Computed values

electron-induced loss of a singly charged fluorine cation from gas-phase SbFBr leaving neutral SbBr and 2 free electrons | r2SCAN-D4//ωB97X-D3(BJ) (remark: not checked against measurements) | thermochemical threshold at 0 K: 21.87 eV
gas-phase DI channel e⁻ + PdCl2 → 2e⁻ + PdCl⁺ + Cl | r2SCAN-D4//ωB97X-D3(BJ) (remark: not checked against measurements) | thermochemical threshold at 0 K: 12.27 eV
gas-phase DI channel e⁻ + C2F5I → 2e⁻ + CF3CFI⁺ + F, parent molecule: pentafluoroiodoethane | B2GP-PLYP-D3(BJ)//ωB97X-D3(BJ) (remark: this method's mean absolute error is over its lab check's limit) | thermochemical threshold at 0 K: 13.32 eV
gas-phase dissociative electron attachment e⁻ + HfEtCl3 → HfEtCl2⁻ + Cl | ωB97M-V//ωB97X-D3(BJ) (remark: not checked against measurements) | thermochemical threshold at 0 K: 4.41 eV
gas-phase ion-pair formation e⁻ + Sn(allyl) → Sn⁺ + allyl⁻ + e⁻ | PBE0-D3(BJ)//ωB97X-D3(BJ) (remark: not checked against measurements) | thermochemical threshold at 0 K: 8.80 eV
H-loss channel forming ZrH3⁻ in DEA to gaseous ZrH4 | r2SCAN-D4//ωB97X-D3(BJ) (remark: not checked against measurements; a ground state's spin is unsure) | thermochemical threshold at 0 K: 2.16 eV
gas-phase dissociative ionization e⁻ + SiCl4(PMe3) → SiCl3(PMe3) + Cl⁺ + 2 e⁻ | r2SCAN-D4//ωB97X-D3(BJ) (remark: not checked against measurements) | thermochemical threshold at 0 K: 17.06 eV
gas-phase electron-impact dissociative ionization AsH + e⁻ → H⁺ + As + 2e⁻ | CCSD(T)//ωB97X-D3(BJ) (remark: not checked against measurements) | thermochemical threshold at 0 K: 16.29 eV